compound & system & theory & remark & result \\
\hline
α-cristobalite SiO2(101) with 4.9 single silanols per nm² & reaction CoCp(CO)2 → Co(C5H5)(CO)* + CO (neutral ligand's displacement), 1.63 nm² cell & ωB97M-V//r2SCAN+rVV10 & not checked against measurements & adsorption energy prior to reaction, negative for binding -0.74 eV; reaction energy ΔE, separated reactants → separated products 0.87 eV; reaction energy at the most stable site found, from separated reactants to separated products 0.83 eV; reaction energy excluding product desorption (separated reactants to adsorbed products) 0.83 eV; desorption energy of the gaseous product 0.03 eV \\
β-Si3N4(0001) with 6.0 NH2 and 6.0 NH per nm² & etch step (*N)SiF3 + FNO(g) → *N(NO) + SiF4(g) (FNO breaking the last Si-N back bond; once the site has reacted with 2 HF), 1.50 nm² cell & r2SCAN+rVV10 & not checked against measurements & pre-reaction adsorption energy (negative = favorable) -0.60 eV; overall reaction energy (isolated reactants to isolated products) -1.25 eV; reaction energy from separated reactants to separated products at the most favorable site found -1.35 eV; final-state energy relative to the separated reactants (products still adsorbed) -1.53 eV; desorption energy of the gas-phase product 0.28 eV \\
Ge(110) surface with H termination & reaction Si2H6(g) + H* → Si2H5* + H2(g) (exchange with a surface group; the molecule's Si atom gives one of its own H atoms to the leaving group, and takes the surface's) at a surface Ge atom, 1.36 nm² cell & ωB97M-V//r2SCAN+rVV10 & not checked against measurements & adsorption energy prior to reaction, negative for binding -0.29 eV; reaction energy ΔE, separated reactants → separated products -0.36 eV; reaction energy excluding product desorption (separated reactants to adsorbed products) -0.39 eV; desorption energy of the gaseous product 0.03 eV \\
Si(110), with one F on each top Si atom & etch step (*Si)SiF3 + Br(g) → *Si• + SiBrF3(g) (Br• breaking the last Si-Si back bond; once the site has reacted with 2 F2), 1.25 nm² cell & HSE06-D3(BJ)//r2SCAN+rVV10 with a CCSD(T) cluster correction & not checked against measurements; without the halogen atom's spin-orbit coupling & pre-reaction adsorption energy, negative for a bound state -0.15 eV \\